First-principles data

At the GGA-PBEsol level, hexagonal TaHfCS [No. 187] (remark: without LO-TO splitting) shows an ω_max(Γ) of 660 cm⁻¹.